Calculated properties

DFT (r2SCAN) gives RuCuZn2 (space group R-3m) a density of states within about 0.2 eV of the Fermi energy of 0.522 states/eV per atom, an average electron speed at the Fermi level of 4.843 10⁵ m/s and an E − E(P4/mmm) of 136.2 meV/atom. GW (G0W0@HSE06) predicts that Al2SeSCl2 (space group Pm, monoclinic) has an optical absorption threshold at 10 per micron of 6.635 eV, a reflectance at 589 nm of 9.617 %, a refractive index at a wavelength of 589 nm of 1.899, an extinction coefficient κ (λ = 589 nm) of 0.000, a refractive index at a wavelength of 193 nm of 2.498 and an extinction coefficient κ (λ = 193 nm) of 0.053. AM05 predicts that YBO2Se (space group Cmc2_1, orthorhombic) has a volume per atom of 19.2 Å^3/atom. AM05 predicts that PdIn3Bi3 (space group I4mm) (remark: doubtful: it includes the strain energy of another functional's geometry) has a heat of formation of -0.07 eV atom⁻¹. MACE-MPA-0 (machine-learned potential) gives CoNi3SiGe (space group P3m1, trigonal) an isotropic shear modulus μ (Hill approximation) of 44.84 GPa, a modulus of elasticity (Hill average) of 124.6 GPa, an elastic stiffness coefficient c11 of 287.6 GPa, an elastic stiffness coefficient c12 of 207.3 GPa, an elastic stiffness coefficient c13 of 101.5 GPa and an elastic stiffness coefficient c33 of 305.2 GPa. DFT (PBEsol) predicts that wurtzite ZnO (space group P63mc) (remark: doubtful) has a mean clamped-ion dielectric constant of 5.714 and a long-wavelength index of refraction (isotropic average) of 2.390. In the lab, it shows an electronic permittivity of 3.7 and a refractive index of 2.02. DFT (r2SCAN) gives the tungsten molybdenum oxide W3MoO12 (space group Pmmm, orthorhombic) (+1.6% biaxial strain in the (010) plane) (remark: doubtful) a directional harmonic mean hole mass ⟨1/mh*⟩⁻¹ of 1.713 m0 and a strain energy per atom of 9.108 meV/atom. hybrid DFT (HSE06) gives Cd2BiSbO6 (space group R-3, rhombohedral) a computed minimum vertical band gap of 3.094 eV and a median ħω of optical transitions of 7.774 eV. revTPSS gives intermetallic MnAg3 (space group Pm-3m, cubic) (remark: not the ground state) a density of states within about 0.2 eV of the Fermi energy of 0.510 states/eV per atom, an average electron speed at the Fermi level of 6.537 10⁵ m/s, a spin polarisation of the electronic states near the Fermi level of -42.68 % and a maximum spin magnetic moment on a single atom of 4.087 μB. mBEEF gives intermetallic Y4PtNi3 (space group I4/mmm, tetragonal) (remark: doubtful: it includes the strain energy of another functional's geometry) a heat of formation of -0.62 eV atom⁻¹. DFT (PBEsol) predicts that intermetallic MoCo3 (space group R-3m, rhombohedral) has a net spin moment of 0.16 μB per atom. EAM (force field) predicts that intermetallic W4Ag (space group I4/m, tetragonal) has a volume per atom of 16.5 Å^3/atom. EAM (force field) predicts that Pt3PdNi4 (space group Pmm2) has a volume per atom of 12.8 Å^3/atom. DFT (PBEsol) gives intermetallic Mg6SnAl (space group P4/mmm, tetragonal) (+1% biaxial strain in the (100) plane) a volume per atom of 21.6 Å^3/atom. PET-OMAD-S (machine-learned potential) gives the strontium indium germanide Sr3In2Ge4 (space group C2/m, monoclinic) a heat of formation of -0.50 eV atom⁻¹. DFT (PBEsol) gives the magnesium cadmium mercury telluride MgCd2HgTe4 (space group P3m1, trigonal) a compression modulus of 40 GPa. DFT (r2SCAN) gives La2YBiO4Te2 (space group Amm2, orthorhombic) (-3% uniaxial strain along [010]) a volume per atom of 20.8 Å^3/atom. r²SCAN+D3(BJ) gives the ruthenium oxide RuO4 (space group I-42m, tetragonal) an isotropic shear modulus μ (Hill approximation) of 10.50 GPa, a modulus of elasticity (Hill average) of 25.45 GPa, an elastic stiffness coefficient c11 of 30.26 GPa, an elastic stiffness coefficient c12 of 1.58 GPa and an elastic stiffness coefficient c13 of 10.43 GPa. hybrid DFT (HSE06) gives the lithium lanthanum yttrium sulfide Li2LaYS4 (space group I-4m2, tetragonal) a heat of formation of -2.01 eV atom⁻¹. PBEsol+DMFT gives the chromium cobalt nickel boride Cr4CoNiB4 (space group Pmmm, orthorhombic) (+2% biaxial strain in the (100) plane) a largest persistent d-electron local moment in the paramagnet of 0.258 μB, a maximum instantaneous local moment of a d shell of 1.954 μB and a mass enhancement factor of 1.336. MACE-MPA-0 (machine-learned potential) predicts that intermetallic LaFe4Al8 (space group I4/mmm, tetragonal) (at 5 GPa) has an isotropic shear modulus μ (Hill approximation) of 79.65 GPa, a modulus of elasticity (Hill average) of 198.5 GPa, an elastic stiffness coefficient c11 of 268.7 GPa, an elastic stiffness coefficient c12 of 31.99 GPa, an elastic stiffness coefficient c13 of 67.44 GPa and an elastic stiffness coefficient c33 of 312.1 GPa. hybrid DFT (HSE06) gives intermetallic Y2Au2ZnHg2 (space group P-1, triclinic) (P-1 order with 25% unlike pairs) (remark: doubtful: it includes the strain energy of another functional's geometry) a ΔE relative to the Cm configuration of 13.71 meV/atom. PET-OMat-S (machine-learned potential) gives V2PdCu (space group P4/mmm) (remark: without LO-TO splitting) a highest Γ-point phonon frequency of 248 cm^-1. DFT-LDA predicts that the indium oxide In6O (space group R-3m, rhombohedral) has a density of states within about 0.4 eV of the Fermi energy of 0.394 states/eV per atom. DFT-LDA gives intermetallic MgZrIrAl (space group F-43m, cubic) a frequency of the lowest Γ-point optical mode (negative values denote imaginary frequencies) of 158.9 cm^-1. r²SCAN+SOC gives the zirconium vanadium germanide Zr4VGe3 (space group I4/mcm, tetragonal) a computed energy gap of 0.00 eV. EAM (force field) predicts that intermetallic Fe2Co3Cu3 (space group P-4m2, tetragonal) has a volume per atom of 11.6 Å^3/atom. MS-PBEl gives the calcium gold arsenide CaAuAs (space group P-6m2, hexagonal) (-2.4% uniaxial strain along [1-100]) a volume per atom of 23.0 Å^3/atom. SCAN+rVV10 gives Mn2Cl2BrI (space group R3m, rhombohedral) (+1% uniaxial strain along [0001]) a net spin moment of 1.67 μB per atom. r²SCAN+rVV10 gives intermetallic V3Al (space group P4/mmm, tetragonal) a volume per atom of 13.6 Å^3/atom. HSE06+D3 gives montroydite (HgO) (space group Pnma) (-2.4% biaxial strain in the (010) plane) a computed minimum vertical band gap of 3.165 eV, a directional harmonic mean hole mass ⟨1/mh*⟩⁻¹ of 1.236 m0, a strain energy per atom of 6.455 meV/atom and a mean in-plane stress σ∥ (positive = tensile) of -2.675 GPa. DFT (PBEsol) gives the indium aluminum sulfide InAlS2 (space group C2/c, monoclinic) a computed minimum vertical band gap of 0.807 eV.